Computed values

When a C atom (in a molecule with no bond to the surface; bonded to 3 H and Hf; one of 2 alike) of intact adsorbed HfCp2Me2 on α-cristobalite SiO2(101) with 4.9 single silanols per nm² (coverage 0.61 per nm²) is calculated with PBEsol ΔSCF on r2SCAN+rVV10 geometries (remark: its lab check passed, but had no case like this), the BE(C 1s) relative to E_vac of the surface prior to adsorption (single-line experimental calibration) is 288.28 eV.

We ran DFT (r2SCAN) on the metal atom (of those within 4 Å) whose 1s level changes most at an O vacancy (charge +2) in amorphous In-Ga-Zn oxide (In:Ga:Zn = 3:2:1) (remark: such values missed their lab check; a learned potential made the glass; some sites include a lasting rearrangement of the glass) and found that its mean absolute ⁷¹Ga quadrupolar coupling constant C_Q over 9 sites where that atom is Ga is 23.8 MHz, its min abs(C_Q) of ⁷¹Ga for 9 sites with Ga as that atom is 9.4 MHz, its magnitude of the strongest ⁷¹Ga NMR quadrupolar coupling C_Q among 9 such Ga sites is 38.2 MHz and its standard deviation (1σ) of the magnitude of the ⁷¹Ga quadrupolar coupling constant C_Q over 9 sites where that atom is Ga is 9.5 MHz.

When Mg on Hf's site next to Sc on Hf's site in monoclinic HfO2 (space group P21/c) (charge 0, spin 1/2, about C1 symmetry, nucleus: O with 2 Hf at 2.01 to 2.09 Å and 1 Sc at 2.10 Å, 2.56 Å from the atom with the most spin) is calculated with hybrid DFT (HSE06), the isotropic ¹⁷O HFCC is -10.9 MHz, the uniaxial hyperfine constant b of the oxygen-17 nucleus (A∥ = a + 2b) is -8.67 MHz, the ¹⁷O quadrupole coupling constant is 0.65 MHz, the ηQ is 0.83, the Voronoi atomic spin population ρ is 0.049 electrons and the atomic s spin population ρs (PAW sphere) is 0.002 electrons.

When Co on Si's site near the interface of pseudomorphic Si0.75Ge0.25 on Si(001) (2.1 Å into the Si0.75Ge0.25 from interface 1, at a site bonded to 4 Si, Fermi level at the VBM of Si0.75Ge0.25, against hcp Co and Si) is calculated with hybrid DFT (HSE06) (remark: one site in one model; a hybrid's energy for a metal is a doubtful reference; not checked against measurements), the formation energy, charge state 0 is 2.01 eV, the formation energy, charge state -1 is 2.32 eV and the formation energy, charge state -2 is 3.01 eV.

When vanadium on the Ga site in ZB AsGa (charge 0, spin 1, about Td symmetry, nucleus: V with 4 As at 2.47 Å, part of the defect and with the most spin) is calculated with r2SCAN on HSE06 geometries (remark: not checked against measurements), the ⁵¹V nuclear quadrupole coupling constant (NQCC) is 0.00 MHz.

When a bilayer of SnSSe (Se-Sn-S from the bottom) on SnS2 in AbC AcB stacking (sites lettered from the bottom, anions in capitals, strained to a common lattice) is calculated with HSE06 on r2SCAN+rVV10 geometries (remark: not checked against measurements), the theoretical band gap Eg is 1.44 eV.

We ran r2SCAN with semicore states on a Zn atom (bonded to 4 O at 1.88 to 2.06 Å) in amorphous In-Ga-Zn oxide (In:Ga:Zn = 1:3:6) (defect-free, quenched sample 8) (remark: such values missed their lab check; a learned potential made the glass; the sign means little, as η is near 1) and found that its ⁶⁷Zn quadrupole coupling constant (C_Q) is 25.0 MHz.

We ran DFT (r2SCAN) on Ta (space group Im-3m) (in tension along [111], other stresses relaxed) (remark: the structure may change to another form before the highest stress; past the first instability in r2SCAN) and found that its ΔV/V0 at 20% tensile strain is 6.7 %.

When an O atom (bonded to 1 In and 2 Ga at 1.85 to 2.11 Å) in a-In–Ga–Zn–O with cation ratio In:Ga:Zn = 2:3:1 (defect-free, quenched sample 5) is calculated with LAK on r2SCAN geometries (remark: such values missed their lab check; a learned potential made the glass), the ¹⁷O quadrupole coupling constant (C_Q) is -2.76 MHz.

When the reaction MoI4(g) + 4 BH3(g) → Mo(s) + 4 BH2I(g) + 2 H2(g) is calculated with ωB97M-V with measured sublimation enthalpies (remark: this method missed its lab check), the ΔH(298 K) of reaction is -2.75 eV.

We ran r2SCAN+rVV10//rev-vdW-DF2 on HCO* on Ru(10-15) at an EtCp precoverage of 1.8 nm⁻² (1.69 nm² cell) (remark: the same calculation in rev-vdW-DF2 missed its lab check on clean surfaces) and found that its energy of formation from CH4(g), H2O(g) and H2(g) is 0.89 eV.

When S on O's site in monoclinic ZrO2 (space group P21/c) (charge +1, spin 1/2, on the O site with 3 Zr at a mean 2.09 Å, about C1 symmetry, nucleus: Zr with 6 O at 2.06 to 2.27 Å and 1 S at 2.45 Å, 2.45 Å from the atom with the most spin) is calculated with r2SCAN on HSE06 geometries (remark: this charge is never the stable one; the isotropic part lacks core polarization; in a test radical the isotropic part was over 25% off the all-electron value), the Zr-91 spin-dipolar hyperfine constant A_dip (A∥ = A_iso + 2A_dip) is -3.15 MHz.

When wurtzite-structure ZnO with 16.7% of its cation sites occupied by Ca (stress-free, one quasi-random Zn40Ca8O48 cell, uniform polarization reversal through the layered hexagonal structure) is calculated with HSE06 on r2SCAN+rVV10 geometries, the theoretical band gap Eg (at the transition state) is 2.96 eV.

When an O vacancy near the interface of HfO2/SiO2 on Si(110) (1.2 Å into the amorphous SiO2 from interface 1, the upper (110) face of Si against SiO2, at a site bonded to 2 Si) is calculated with DFT (r2SCAN) (remark: one site in one model; one charge is only metastable; not converged with the cell's size; the same calculation in HSE06 missed its lab check), the ε(+2/+1) − E_VBM, Si is -0.03 eV.

When the aqueous cleavage of the Si-Si bond of SiH2(SiH3)-SiH3 (a cluster model of silicon) by F⁻ (4 further explicit waters, etchant at 1 mol/L, associative path) is calculated with LC-ωPBE-D3(BJ)/SMD//B3LYP-D4 (remark: this method missed its lab check), the free energy of the product complex with respect to the isolated reactants at 25 °C is -14.6 kJ mol⁻¹.

We ran RPBE on r2SCAN geometries on Li hopping between interstitial positions in B2Hf (space group P6/mmm) (remark: not checked against measurements) and found that its Em in the (001) plane is 0.85 eV and its barrier to long-range 3D migration is 1.73 eV.

We ran hybrid DFT (HSE06) on Si on B's site next to a vacancy of N in BN (space group F-43m) (charge -1, spin 1/2, about C1 symmetry, nucleus: B with 4 N at 1.55 to 1.57 Å, 2.48 Å from the atom with the most spin) (remark: in a test radical the isotropic part was over 25% off the all-electron value) and found that its isotropic component of the boron-11 hyperfine interaction is 13.2 MHz and its ¹¹B anisotropic hyperfine constant b (A∥ = a + 2b) is 1.90 MHz.

We ran transition-state theory on rev-vdW-DF2//r2SCAN+rVV10 on the ligand transfer O* + COCl2 → O-COCl* + Cl*, which hands Cl to a top Ti atom (originally bonded to 5 O) on clean rutile TiO2(110) surface (1.15 nm² cell) (remark: not checked against measurements; sensitive to the slab's thickness) and found that its log10 r (r in s⁻¹ per free site) from the gas phase at 1 Torr, 150 °C is 1.0, its log10 r (r in s⁻¹ per free site) from the gas phase at 1 Torr, 250 °C is 0.8, its log10 r (r in s⁻¹ per free site) from the gas phase at 1 Torr, 350 °C is 0.8, its log10 of the surface reaction rate constant in s⁻¹ at 150 °C, from the adsorbed state is 5.0, its log10 of the surface reaction rate constant in s⁻¹ at 250 °C, from the adsorbed state is 6.3 and its log10 of the surface reaction rate constant in s⁻¹ at 350 °C, from the adsorbed state is 7.2.

We ran PBEsol on HSE06 geometries on the Sr_Al defect in wurtzite AlN (space group P63mc) (charge +2, spin 3/2, about Cs symmetry, nucleus: N with 4 Al at 1.85 to 1.91 Å, 2.78 Å from the atom with the most spin, mean of 2 alike) (remark: the ground state is unsure) and found that its a_iso(¹⁴N) is 0.85 MHz, its dipolar hyperfine coupling T of ¹⁴N (A∥ = A_iso + 2T) is 1.25 MHz and its Voronoi atomic spin population ρ is 0.074 electrons.

When B substituting for Si at the metastable form of the coincidence interface of Si-terminated NiSi2(111) with O-terminated α-quartz SiO2(0001) (substituting on the most open Si site, one solute atom per 0.88 nm², matched at 7:4 surface cells, rotated by 19.1°, SiO2 strained by 2.4% and 2.4%) is calculated with DFT (r2SCAN) (remark: not checked against measurements; an idealized interface, with no sites tried inside the SiO2; the partner has distorted; the clean interface may be only metastable), the segregation energy relative to a substitutional site in bulk NiSi2 (negative = favorable segregation) is -0.12 eV.

When oxygen interstitial close to the amorphous HfO2/amorphous InGa3Zn2O8 interface (1.1 Å into the amorphous InGa3Zn2O8 from interface 1, bonded to 1 Hf + 1 O at charge +2, bonded to 1 Ga + 1 Hf + 1 In at charge -2) is calculated with hybrid DFT (HSE06) (remark: one site in one model; this method missed its lab check; includes rebonding), the vertical trap level ET − EV(a-InGa3Zn2O8) for charge +1 → 0 is 3.59 eV, the relaxation energy after the vertical transition from charge +1 to 0 is 2.18 eV and the ΔQ (+1/0) is 19.5 amu^½ Å.

We ran G0W0@ωB97X-D3(BJ)//ωB97X-D3(BJ) on gaseous Ni(C2H4)(CO)2 (name: dicarbonyl(ethylene)nickel) (remark: not checked against measurements) and found that its ionization energy of occupied level 1, counted from the highest, degenerate levels grouped is 8.2 eV, its ionization energy of occupied level 2, counted from the highest, degenerate levels grouped is 8.3 eV, its ionization energy of occupied level 3, counted from the highest, degenerate levels grouped is 8.3 eV, its ionization energy of occupied level 4, counted from the highest, degenerate levels grouped is 8.4 eV, its ionization energy of occupied level 5, counted from the highest, degenerate levels grouped is 8.5 eV and its ionization energy of occupied level 6, counted from the highest, degenerate levels grouped is 10.8 eV.

We ran PBEsol on r2SCAN geometries on Mo diffusion via vacancies in Si2Zr (space group Cmcm) (on Zr's site, paired with a vacancy of Zr, axes c < a < b, rich limits set by the pure elements or spontaneous vacancies, ignoring other compounds) (remark: the same calculation in r2SCAN missed its lab check; an upper bound; diffusion in real samples may be far faster) and found that its activation energy of diffusion with equilibrium vacancies, Zr-rich is 8.13 eV and its activation energy of diffusion with equilibrium vacancies, Si-rich is 5.85 eV.

When an As vacancy near the interface of Al2O3 on As-terminated In0.5Ga0.5As(001) (3.8 Å into the In0.5Ga0.5As from interface 1, the upper As-terminated (001) face of In0.5Ga0.5As against Al2O3, at a site bonded to 2 Ga + 2 In, Fermi level at the VBM of In0.5Ga0.5As, against grey As) is calculated with HISS (remark: one site in one model; the defect moves or rebonds away from this site; includes a wider rearrangement of the stack; not converged with the cell's size; not checked against measurements), the formation energy, charge state -3 is 4.88 eV.